amorphous In-Zn oxide (In:Zn = 2:1), O atom (bonded to 3 In and 2 Zn; 3.30 Å from the defect) at an O vacancy (charge +2; the missing O was bonded to 3 In and 1 Zn; nearest metals In at 2.0 Å, Zn at 2.4 Å, In at 2.5 Å, In at 2.6 Å and Zn at 3.2 Å) | r²SCAN (remark: not checked against measurements; a learned potential made the glass; without the cell's charged background, about 0.2 eV higher per unit of positive charge; with the core hole its sign may differ) | initial-state O 1s core-level binding energy shift relative to the O average in the defect-free film: 0.27 eV | initial-state O 1s core-level binding energy shift relative to the same atom in the defect-free structure: 0.05 eV
a-InGaZnO (In:Ga:Zn = 2:3:1), O atom (bonded to 1 In, 2 Ga and 1 Zn; 3.00 Å from the defect) at interstitial H (charge -1; as a hydroxyl; nearest metals Zn at 2.2 Å, In at 2.4 Å, In at 2.6 Å, In at 2.8 Å and Ga at 3.3 Å) | r²SCAN (remark: not checked against measurements; a learned potential made the glass; metals trap two of the electrons, and in HSE06 such forms are almost never as stable as charge +1; without the cell's charged background, about 0.2 eV higher per unit of positive charge; with the core hole its sign may differ) | initial-state O 1s core-level binding energy shift relative to the O average in the defect-free film: -0.27 eV | initial-state O 1s core-level binding energy shift relative to the same atom in the defect-free structure: 0.05 eV
amorphous Ga-Zn mixed oxide with a molar Ga-to-Zn ratio of 1:5, O atom (bonded to 1 Ga and 3 Zn; 2.86 Å from the defect) at interstitial H (charge +1; as a hydroxyl; nearest metals Ga at 2.5 Å, Zn at 2.6 Å, Zn at 2.9 Å, Zn at 2.9 Å and Zn at 3.0 Å) | r²SCAN (remark: not checked against measurements; a learned potential made the glass; without the cell's charged background, about 0.2 eV higher per unit of positive charge; with the core hole its sign may differ) | initial-state O 1s core-level binding energy shift relative to the O average in the defect-free film: 0.19 eV | initial-state O 1s core-level binding energy shift relative to the same atom in the defect-free structure: 0.13 eV
a-InGaZnO (In:Ga:Zn = 1:3:2), O atom (bonded to 1 In and 2 Ga; 2.96 Å from the defect) at an O vacancy holding one H (charge -1; as H on metal; the missing O was bonded to 2 Ga and 1 Zn; nearest metals Ga at 1.6 Å, Zn at 1.7 Å, Ga at 1.9 Å, Ga at 2.9 Å and Zn at 3.4 Å) | r²SCAN (remark: not checked against measurements; a learned potential made the glass; it may ionize in a larger cell; metals trap two of the electrons, and in HSE06 such forms are almost never as stable as charge +1; without the cell's charged background, about 0.2 eV higher per unit of positive charge; with the core hole its sign may differ) | initial-state O 1s core-level binding energy shift relative to the O average in the defect-free film: -0.33 eV | initial-state O 1s core-level binding energy shift relative to the same atom in the defect-free structure: -0.05 eV
amorphous In-Ga-Zn oxide (In:Ga:Zn = 2:1:3), O atom (bonded to 1 In, 2 Ga and 1 Zn; 3.30 Å from the defect) at an O vacancy with one H 3.7 Å away (charge +1; as H on metal; the missing O was bonded to 3 In and 2 Zn; the metals nearest to the vacant site are Zn at 2.2 Å, In at 2.2 Å, In at 2.3 Å, In at 2.5 Å and Zn at 2.5 Å) | r²SCAN (remark: not checked against measurements; a learned potential made the glass; without the cell's charged background, about 0.2 eV higher per unit of positive charge; with the core hole its sign may differ) | initial-state O 1s core-level binding energy shift relative to the O average in the defect-free film: 0.72 eV | initial-state O 1s core-level binding energy shift relative to the same atom in the defect-free structure: 0.00 eV
a-InGaZnO (In:Ga:Zn = 3:2:1), O atom (bonded to 3 In and 1 Ga; 3.82 Å from the defect) at an O vacancy holding one H (charge +1; as H on metal; the missing O was bonded to 3 In; nearest metals In at 2.0 Å, In at 2.5 Å, In at 3.2 Å, In at 3.3 Å and Ga at 3.5 Å) | r²SCAN (remark: not checked against measurements; a learned potential made the glass; without the cell's charged background, about 0.2 eV higher per unit of positive charge; with the core hole its sign may differ) | initial-state O 1s core-level binding energy shift relative to the O average in the defect-free film: -0.12 eV | initial-state O 1s core-level binding energy shift relative to the same atom in the defect-free structure: 0.00 eV
a-InGaZnO (In:Ga:Zn = 2:1:1), O vacancy holding one H (charge +1) | r²SCAN (remark: not checked against measurements; a learned potential made the glass; without the cell's charged background, about 0.2 eV higher per unit of positive charge; with the core hole its sign may differ; some sites include a lasting rearrangement of the glass) | average over 24 defect sites of the mean initial-state O 1s core-level binding-energy shift of O atoms within 4 Å of the defect, relative to the same atoms without the defect: 0.11 eV | initial-state O 1s ⟨EB(with defect) − EB(without defect)⟩ over the same O atoms within 4 Å of the defect (minimum of 24 sites): -0.14 eV | initial-state O 1s ⟨EB(with defect) − EB(without defect)⟩ over the same O atoms within 4 Å of the defect (maximum of 24 sites): 0.24 eV
amorphous Ga-Zn mixed oxide with a molar Ga-to-Zn ratio of 1:2, O atom (bonded to 1 Ga and 2 Zn; 3.44 Å from the defect) at interstitial H (charge +1; as a hydroxyl; nearest metals Ga at 2.4 Å, Zn at 2.4 Å, Zn at 2.5 Å, Zn at 2.9 Å and Zn at 3.0 Å) | r²SCAN (remark: not checked against measurements; a learned potential made the glass; includes a lasting rearrangement of the glass; without the cell's charged background, about 0.2 eV higher per unit of positive charge; with the core hole its sign may differ) | initial-state O 1s core-level binding energy shift relative to the O average in the defect-free film: -0.27 eV | initial-state O 1s core-level binding energy shift relative to the same atom in the defect-free structure: 0.10 eV